r2SCAN gives a Zn atom (bonded to 4 O; to 5 O without the defect; 3.19 Å from the defect) at an O vacancy holding two H (charge 0; as one H on metal and a hydroxyl; the missing O was bonded to 3 In; nearest metals In at 2.0 Å, In at 2.1 Å, In at 2.3 Å, Zn at 3.0 Å and Zn at 3.2 Å) in InGaZnO₄ in the amorphous state (remark: such values missed their lab check; a learned potential made the glass; it may ionize in a larger cell; includes a lasting rearrangement of the glass) a C_Q(⁶⁷Zn) of 28.9 MHz and a quadrupolar asymmetry of 0.87.
r2SCAN predicts that a Zn atom (bonded to 4 O; 3.46 Å from the defect) at an O vacancy holding two H (charge +2; as one H on metal and a hydroxyl; the missing O was bonded to 1 Ga and 3 Zn; nearest metals Ga at 1.7 Å, Zn at 2.0 Å, Zn at 2.1 Å, Zn at 2.4 Å and Ga at 3.3 Å) in amorphous oxide with a metal composition of In:Ga:Zn = 1:3:6 (remark: such values missed their lab check; a learned potential made the glass; includes a lasting rearrangement of the glass) has a C_Q(⁶⁷Zn) of 18.4 MHz and a quadrupolar asymmetry of 0.35.
LAK on r2SCAN geometries predicts that a Zn atom (bonded to 4 O; 3.97 Å from the defect) at an O vacancy holding two H (charge +2; as one H on metal and a hydroxyl; the missing O was bonded to 4 Zn; nearest metals Zn at 2.1 Å, Zn at 2.2 Å, Zn at 2.3 Å, Zn at 2.8 Å and Zn at 3.7 Å) in amorphous ternary oxide containing gallium and zinc in a mole ratio of 1 to 5 (remark: such values missed their lab check; a learned potential made the glass) has a C_Q(⁶⁷Zn) of 19.2 MHz.
LAK on r2SCAN geometries predicts that a Zn atom (bonded to 4 O at 1.93 to 2.06 Å) in amorphous ternary oxide containing indium and zinc in a mole ratio of 1 to 1 (defect-free, quenched sample 2) (remark: such values missed their lab check; a learned potential made the glass) has a C_Q(⁶⁷Zn) of 16.2 MHz.
r2SCAN gives a Zn atom (bonded to 5 O at 1.99 to 2.21 Å) in amorphous ternary oxide containing indium and zinc in a mole ratio of 1 to 5 (defect-free, quenched sample 1) (remark: such values missed their lab check; a learned potential made the glass; the sign means little, as η is near 1) a C_Q(⁶⁷Zn) of 11.7 MHz and a quadrupolar asymmetry of 0.97.
HSE06 on r2SCAN geometries gives a Zn atom (bonded to 4 O; 3.27 Å from the defect) at interstitial H (charge -1; as a hydroxyl; nearest metals In at 2.4 Å, Zn at 2.5 Å, Zn at 2.6 Å, Zn at 2.8 Å and Zn at 2.9 Å) in amorphous In-Zn oxide (In:Zn = 1:3) (remark: such values missed their lab check; a learned potential made the glass; it may ionize in a larger cell; metals trap two of the electrons, and in HSE06 such forms are almost never as stable as charge +1; includes a lasting rearrangement of the glass) a C_Q(⁶⁷Zn) of 19.3 MHz.
LAK on r2SCAN geometries predicts that a Zn atom (bonded to 4 O; 2.98 Å from the defect) (the higher in coupling of 2 such) at an O vacancy (charge 0; the missing O was bonded to 2 In and 2 Zn; nearest metals In at 1.5 Å, Zn at 1.9 Å, In at 2.6 Å, Zn at 3.0 Å and Zn at 3.0 Å) in amorphous In-Zn oxide (In:Zn = 1:2) (remark: such values missed their lab check; a learned potential made the glass; the sign means little, as η is near 1) has a C_Q(⁶⁷Zn) of 26.1 MHz.
r2SCAN gives a Zn atom (bonded to 4 O; 3.71 Å from the defect) at an O vacancy holding two H (charge +2; as one H on metal and a hydroxyl; the missing O was bonded to 1 In, 2 Ga and 1 Zn; nearest metals Ga at 1.7 Å, Ga at 2.2 Å, In at 2.4 Å, Zn at 2.5 Å and Zn at 3.6 Å) in amorphous In-Ga-Zn oxide (In:Ga:Zn = 1:2:1) (remark: such values missed their lab check; a learned potential made the glass) a C_Q(⁶⁷Zn) of 17.3 MHz and a quadrupolar asymmetry of 0.77.
LAK on r2SCAN geometries gives a Zn atom (bonded to 4 O and 1 H; to 4 O without the defect; 2.23 Å from the defect) at interstitial H (charge -1; as H on metal; nearest metals Ga at 1.5 Å, Zn at 2.2 Å, Zn at 2.3 Å, Zn at 2.9 Å and Zn at 3.4 Å) in amorphous ternary oxide containing gallium and zinc in a mole ratio of 1 to 2 (remark: such values missed their lab check; a learned potential made the glass; usually not the lowest form at this charge) a C_Q(⁶⁷Zn) of -27.5 MHz.
LAK on r2SCAN geometries gives a Zn atom (bonded to 4 O; 2.93 Å from the defect) at an O vacancy holding one H (charge +1; as H on metal; the missing O was bonded to 4 Zn; nearest metals Zn at 1.9 Å, Zn at 2.1 Å, Zn at 2.4 Å, Zn at 2.8 Å and Zn at 2.9 Å) in amorphous oxide with a metal composition of In:Ga:Zn = 1:1:4 (remark: such values missed their lab check; a learned potential made the glass) a C_Q(⁶⁷Zn) of 27.4 MHz.
HSE06 on r2SCAN geometries predicts that a Zn atom (bonded to 4 O; 2.66 Å from the defect) at an O vacancy (charge +2; the missing O was bonded to 3 In and 1 Zn; nearest metals In at 2.2 Å, In at 2.6 Å, Zn at 2.7 Å, In at 2.7 Å and In at 3.3 Å) in amorphous oxide with a metal composition of In:Ga:Zn = 2:1:1 (remark: such values missed their lab check; a learned potential made the glass; includes a lasting rearrangement of the glass) has a C_Q(⁶⁷Zn) of -29.6 MHz.
r2SCAN gives a Zn atom (bonded to 4 O at 1.83 to 2.21 Å) in amorphous oxide with a metal composition of In:Ga:Zn = 1:1:2 (defect-free, quenched sample 1) (remark: such values missed their lab check; a learned potential made the glass) a C_Q(⁶⁷Zn) of -35.1 MHz and a quadrupolar asymmetry of 0.85.
r2SCAN gives a Zn atom (bonded to 4 O; 3.43 Å from the defect) at an O vacancy (charge 0; the missing O was bonded to 2 In, 1 Ga and 1 Zn; nearest metals Ga at 1.7 Å, In at 2.1 Å, In at 2.4 Å, Zn at 2.7 Å and Zn at 2.9 Å) in amorphous oxide with a metal composition of In:Ga:Zn = 2:1:3 (remark: such values missed their lab check; a learned potential made the glass; it may ionize in a larger cell) a C_Q(⁶⁷Zn) of 21.3 MHz and a quadrupolar asymmetry of 0.77.
LAK on r2SCAN geometries predicts that a Zn atom (bonded to 4 O; 3.79 Å from the defect) at an O vacancy holding one H (charge +1; as H on metal; the missing O was bonded to 2 In and 1 Ga; nearest metals In at 2.0 Å, In at 2.4 Å, Ga at 2.4 Å, Ga at 3.2 Å and Zn at 3.5 Å) in amorphous oxide with a metal composition of In:Ga:Zn = 3:1:2 (remark: such values missed their lab check; a learned potential made the glass) has a C_Q(⁶⁷Zn) of 25.3 MHz.